Formula  Space group  Case  Method  Result  experiment
manganous phosphate  #14  -  r²SCAN+rVV10  density 3.85 g/cm³; energy above competing phases -17 meV/atom; cohesive energy 5.45 eV/atom  Mn3(PO4)2 (phase not stated): density = 3.798 g/cm³ (X-ray cell)
In2AgSbTe2  #119  start: r²SCAN  GW (G0W0 from r²SCAN)  computed band gap 0.42 eV  -
PZT 50/50  #107  antimony atom occupying a titanium lattice site  the study of a defect (r²SCAN, against HSE06's band edges)  defect's formation energy in mid-gap, under the growth that favours it -0.46 eV  -
AlSr3As3  #64  (001)-oriented surface  r2SCAN  surface energy 0.45 J/m2  -
TaSi2  I4/mmm  -  r2SCAN  magnetic moment 0.00 μB/atom  -
Ag8Zn4In  C2/m  -  r2SCAN  density 9.51 g/cm³; energy above competing phases 30 meV/atom; cohesive energy 2.42 eV/atom; states at Fermi level 0.24 per eV per atom  -
Zn4MgTe5  #119  -  r²SCAN+rVV10  bulk modulus 49 GPa  -
HoTe3  Cmcm  -  r²SCAN+D4  bulk modulus 44 GPa  -